{"formula": "Mg2In2S3Te2", "sg": "P-3m1", "xc": "rev-vdW-DF2", "hole mass (harmonic mean over directions) [m_e]": 0.251}
{"formula": "BaMoV2O8", "sg": "P-3m1", "xc": "HSE", "net magnetic moment [μB per atom]": 0.17}
{"formula": "C16H28N2O2Zn", "sg": "C2", "xc": "DFT-LDA", "remark": "doubtful: the cell isn't fully relaxed", "formation energy [eV per atom]": -0.34}
{"formula": "AgAu", "sg": "R-3m", "xc": "r²SCAN", "density of states within about 0.2 eV of the Fermi level [states/eV per atom]": 0.255, "mean Fermi velocity [10⁵ m/s]": 14.31}